HSE06 on r2SCAN+rVV10 geometries predicts that the head-to-tail 90° domain wall on (101) in polar orthorhombic (Pca21) HfO2 (a twin that exchanges a and c, by the operation (c,-b,a)) (remark: not checked against measurements) has a domain wall formation energy per unit area of 612.7 mJ/m² and an energy barrier for collective wall migration by one step (O remains in its cation tetrahedron) of 67.6 mJ/m².

LDA on r2SCAN+rVV10 geometries gives the 180° domain wall on (010) in polar orthorhombic (Pca21) ZrO2 (with the tetragonal pattern reversed and the polar layers shifted by half a cell, at +1% biaxial strain across the polar axis) (remark: not checked against measurements) a domain wall formation energy per unit area of 250.8 mJ/m² and an energy barrier for collective wall migration by one step (O remains in its cation tetrahedron) of 401.9 mJ/m².